First-principles data

DFT (PBEsol) predicts that a neutral vacancy on the C sublattice (V_{C}) (site 4 of 4) in Nb₃Mo₃Al₂C₄ in P3m1, no. 156 (48-atom cell) has a DOS near E_F (about ±0.4 eV) of 0.490 states/eV per atom.
DFT (PBEsol) gives an Ag-on-Pb substitution (Ag_{Pb}) (site 1 of 2) in Pb₇SnS₈ in I4/mmm, no. 139 (1 in 14) (remark: doubtful) a substitution energy of 1.4 eV.
rVV10 gives ordered YSc₁.₅Ga₀.₅N₃ in C2/m, no. 12 a theoretical minimum direct band gap of 0.600 eV.
DFT (r2SCAN) gives a (11-20) slab of HfAuZn₄ in P6/mmm, no. 191 (4.3 Å film) a work function of 4.3 eV.
DFT (PBEsol) predicts that a (100) slab of ordered Hg₀.₆Zn₀.₄Te in I-4m2, no. 119 (4.5 Å film) has a theoretical minimum direct band gap of 1.484 eV.
SevenNet-0 (machine-learned potential) predicts that a Br-on-B substitution (Br_{B}) in AlB2-type HfB₂ (1 in 16) has a substitution energy of 6.2 eV.
HSEsol predicts that a P-on-S substitution (P_{S}) (site 1 of 7) in ordered TaSnS₃.₅Se₀.₅ in P3m1, no. 156 (1 in 28) has a DOS near E_F (about ±0.4 eV) of 0.277 states/eV per atom.
optPBE-vdW predicts that the (010) surface of Sc3Rh in Pnma (12.6 Å film) has a DOS near E_F (about ±0.2 eV) of 1.347 states/eV per atom.
TPSS gives PbO2 in Pnma a DOS near E_F (about ±0.4 eV) of 0.526 states/eV per atom.
PBEsol+DMFT predicts that a neutral B-on-P antisite defect (B_{P}) in LaCo₂BP in I4mm, no. 107 (25-atom cell) has a largest local d moment surviving at long times in the paramagnet of 0.135 Bohr magnetons and a maximum equal-time d-shell moment of 1.414 Bohr magnetons.
PET-OMat-S (machine-learned potential) gives V₂MnMo in P4/mmm, no. 123 a mixing enthalpy with respect to Pm-3m VMo and Pm-3m VMn of 56.25 meV per atom.
DFT (PBEsol) gives a neutral B interstitial in FeAl2B2 in P4/mbm (40-atom cell) (remark: doubtful: the result may have an error that comes from the set-up or the analysis) a maximum atomic displacement in the host lattice of 1.549 Å.
PBEsol+DMFT gives an Al-on-Cr substitution (Al_{Cr}) in Z phase (NbCrN) (1 in 8) a largest local d moment surviving at long times in the paramagnet of 0.306 Bohr magnetons and a maximum equal-time d-shell moment of 1.955 Bohr magnetons.
DFT (PBEsol) predicts that the (010) surface of MgCu2O3 in Pmmn (9.3 Å film) has a surface energy σ of 1.5 J m⁻².
DFT (r2SCAN) gives BaPbTiSnO₆ in Pmmm, no. 47 an electron effective mass m* of 0.39 m0.
HSE06+D3(BJ) predicts that Zn substituting for Nb (site 1 of 3) in 4H-NbSe2 in P-6m2 (25% Zn) has a DOS near E_F (about ±0.4 eV) of 0.510 states/eV per atom.
DFT (PBEsol) predicts that Cu substituting for Mg (site 3 of 3) in Ca2Mg9La in C2/m (1 in 27) has a substitution energy of 0.2 eV.
DFT (r2SCAN) gives the (100) surface of Sr4PbSe5 in I4/m (14.7 Å film) an EA of 2.2 eV.
DSH gives RbNaZnS₂ in C2/c, no. 15 a theoretical largest gap near E_F of 4.522 eV and a theoretical energy gap between occupied and unoccupied states of 4.522 eV.
DFT (r2SCAN) predicts that the (100) surface of YZrBi in P4/nmm (10.8 Å film) has a work function of 3.6 eV.
DFT (LDA) gives VPt3Zn2 in P4/mmm a theoretical energy band gap of 0.0 eV.
DFT (r2SCAN) predicts that Mg4Ge2SnSiN8 in C2 has a volume per atom of 12 Å^3/atom.
r²SCAN+rVV10 predicts that Ni substituting for Zn (site 2 of 2) in MgRh4Zn2Ge in P4/mmm (1 in 8) has a substitution energy of 1.4 eV.
DFT (LDA) gives a neutral vacancy on the Sn sublattice (V_{Sn}) (site 2 of 2) in CdSnSe₂ in P-1, no. 2 (24-atom cell, from the pure elements) (remark: doubtful: it includes the strain energy of another functional's geometry) a formation energy E_f of 1.1 eV.